Simulation summary

According to HSE06 ΔSCF on r2SCAN+rVV10 geometries, a surface O atom (bonded to Si, and to Al of the adsorbate; 0.3 Å below the adsorbate-free surface's top heavy atom) beside the adsorbed product of the step O-AlMe2* + H → O-AlMe(CH2)* + H2 (earlier: AlMe3 monomer binds at O-H and loses Me as CH4) on (101)-oriented α-cristobalite SiO<sub>2</sub> with a single-silanol surface concentration of 4.9 × 10¹⁴ cm⁻² (coverage 0.61 per nm²) (remark: its lab check passed, but had no case like this; the product may have lower forms) has a binding energy E<sub>b</sub> of the oxygen 1s level with respect to the vacuum level of the surface without adsorbates (calibrated to one measured line) of 536.67 eV and an O 1s binding energy shift relative to the substrate peak of -1.28 eV.
At the r2SCAN+rVV10 level, the reaction O(surface) + 1/2 S2(g) → S(surface) + 1/2 O2(g) on initially bare wurtzite ZnO (10-10) (4.5 nm⁻² O → S) (1.34 nm² cell) (remark: not checked against measurements) shows an average reaction energy from zero to this coverage of 0.62 eV.
At the HSE06 level, ScGe<sub>2</sub> [Cmcm, orthorhombic] (r2SCAN structure, axes c < a < b) shows a ρλ along the a axis at constant λ of 12.8 ×10⁻¹⁶ Ω m², a (ρ₀λ)_b, constant mean free path of 19.4 ×10⁻¹⁶ Ω m², a resistivity–mean free path product for transport along c, constant-λ approximation of 9.53 ×10⁻¹⁶ Ω m² and a resistivity times electron mean free path (same λ for all states, from the directional mean of the conductivity) of 12.8 ×10⁻¹⁶ Ω m².
According to PBEsol, Co substituting for Si at the coincidence interface of Si-terminated CoSi2(111) with bcc Ta(110) (one antisite atom per 1.22 nm², matched at 5:8 surface cells, rotated by 24.7°, Ta strained by 0.5% and -1.5%) (remark: not checked against measurements; an idealized interface, with no sites tried inside the Ta; the antisite atom relaxes over 1 Å off that site) has a solute binding energy at the most stable site relative to a substitutional site in bulk CoSi<sub>2</sub>, negative if bound of -1.32 eV.
At the r2SCAN+rVV10 level, a Cl atom (bonded to H, and to Ti of the surface) of intact adsorbed HCl on clean C54-TiSi<sub>2</sub>(001) slab (coverage 0.64 per nm²) (remark: the thin slab distorts; the surface is metastable, as it has a lower form; at best metastable, as a reacted form is lower) shows a Cl–H bond length of 1.29 Å, a bond length between adsorbate Cl and surface Ti of 2.65 Å and a perpendicular height above the outermost heavy atom of the adsorbate-free substrate of 2.6 Å.
According to LAK on r2SCAN geometries, an In atom (bonded to 6 O at 2.07 to 2.50 Å) in amorphous oxide with a metal composition of In:Ga:Zn = 5:1:3 (defect-free, quenched sample 4) (remark: such values missed their lab check, which had only other elements; a learned potential made the glass) has a ¹¹⁵In quadrupolar coupling constant C_Q of -264 MHz.
At the r2SCAN level, 4H-SiC (space group P6₃mc) in which Sb replaces 6.25% of the C atoms (3.0×10²¹ cm⁻³) (periodic array of neutral dopants, site beside 4 Si (hexagonal), at the undoped r2SCAN lattice, site symmetry 3m, no spin-orbit coupling) (remark: not checked against measurements; another form is close in energy, and other methods may prefer it; the valence band edge is ill-defined) shows a calculated mean energy of the second-lowest minority-spin impurity band in the gap (above the valence band edge) of 1.05 eV, a calculated bottom of the second-lowest minority-spin impurity band in the gap (above the valence band edge) of 0.020 eV, a calculated top of the second-lowest minority-spin impurity band in the gap (above the valence band edge) of 1.85 eV, a filling of the second-lowest minority-spin impurity band in the gap of 98 %, a share on Sb of the second-lowest minority-spin impurity band in the gap of 44 % and a weight of the second-lowest minority-spin in-gap impurity band on the atoms neighboring Sb of 20 %.
At the RPBE//rev-vdW-DF2 level, the splitting of surface-bound N<sub>2</sub>H<sub>4</sub> into surface-bound NH<sub>2</sub>NH and H on the molybdenum (110) surface already carrying 1.7 cyclopentadienyl ligands per square nanometer (1.75 nm² cell) (remark: any barrier to entering the layer is left out) shows a transition-state energy relative to the gas-phase reactant of 0.08 eV.
According to HSE06 on r2SCAN geometries, an O atom (bonded to 4 Zn; 2.61 Å from the defect) at an O vacancy holding one H (charge -1; as H on metal; the missing O was bonded to 2 Ga and 1 Zn; nearest metals Ga at 1.7 Å, Zn at 1.8 Å, Ga at 2.5 Å, Zn at 3.1 Å and Zn at 3.3 Å) in amorphous ternary oxide containing gallium and zinc in a mole ratio of 1 to 5 (remark: such values missed their lab check; a learned potential made the glass; metals trap two of the electrons, and in HSE06 such forms are almost never as stable as charge +1; the sign means little, as η is near 1) has a ¹⁷O quadrupolar coupling constant C_Q of -1.74 MHz.
At the PBEsol ΔSCF on r2SCAN+rVV10 geometries level, a Ga atom (in C4H10Ga; bonded to 2 C, and to F of the surface) of reacted GaEt3 (split into C4H10FGa (with F from the slab, with no bond to the surface) and C2H5 (on Si)) on Si(100)-(2×1), with one F on each dimer atom (coverage 0.85 per nm²) (remark: its lab check passed, but had no case like this; its calibration, in a metal, may not carry over; other products may be lower) shows a binding energy E<sub>b</sub> of the gallium 2p3/2 level with respect to the vacuum level of the surface without adsorbates (calibrated to one measured line) of 1123.36 eV.
At the ωB97X-D3(BJ) level, the reactant complex of the gas-phase reaction Si(CH3)3(NHSi(CH3)3) + HOSiH2OSiH2OH → Si(CH3)3(OSiH2OSiH2OH) + Si(CH3)3(NH2) (singlet; path: proton relay through the neighboring OH; second reactant: a molecular model of a pair of neighbouring silanols; surface modeled: silica) shows a molar entropy at 298 K and 1 bar referenced to the isolated reactants of -199.4 J/(mol K) and a Hirshfeld charge of the first reactant fragment of 0.09 e.
According to RPBE + a wind-force scattering model, the impurity-diffusion jump of one tin atom into a neighboring gold vacancy in Au [Fm-3m, cubic] (2.92 Å jump with fractional vector 0, 0.5, 0.5) (remark: the same calculation in r2SCAN missed its lab check) has an electromigration wind-force coefficient K, Z*<sub>wind</sub> × ρ, with j parallel to the jump vector (negative = force in the direction of electron flow) of -320 uOhm cm.
According to HSE06 on r2SCAN geometries, the γ-line for a rigid shift of 1/6[11-2] on the (111) plane of BAs [F-43m, cubic] (in the glide set, under 3% compressive strain along the plane's normal, counting the work against that constant stress) (remark: not checked against measurements) has an unstable stacking fault energy γ<sub>usf</sub> with relaxation only normal to the slip plane of 2826 mJ/m² and a GSFE at full slip (normal relaxation only) of 109 mJ/m².
According to HSE06, a substitutional Cr impurity at the Hf site in ordered Hf<sub>0.5</sub>Zr<sub>0.5</sub>O<sub>2</sub> [Pc, monoclinic] (an ordered alloy, in its lowest form at each charge) (remark: the supercell may bias an open shell's anisotropy; not checked against measurements) has a change in formation energy per unit tensile biaxial strain in the (001) plane for charge state -2 with the Fermi level at the valence band maximum of -8 meV/% and a first derivative of the defect formation energy with respect to tensile strain, [100] uniaxial stress, q = -2, Fermi level pinned at the top of the valence band of 27 meV/%.
At the LAK on r2SCAN geometries level, an O atom (bonded to 2 In and 1 Ga at 1.86 to 2.22 Å) in amorphous ternary oxide containing indium and gallium in a mole ratio of 1 to 1 (defect-free, quenched sample 4) (remark: such values missed their lab check; a learned potential made the glass) shows a ¹⁷O quadrupolar coupling constant C_Q of 2.72 MHz.
According to ωB97X-D3(BJ), the gas-phase ligand exchange RhCp(CO)2 + AlH3 → RhH(CO)2 + AlH2Cp has an activation entropy at 298 K and 1 bar relative to the separated reactants on the singlet surface of -157.1 J/(mol K) and a ZPVE term in the enthalpy barrier for the singlet channel with respect to infinitely separated reactants of 7.3 kJ/mol.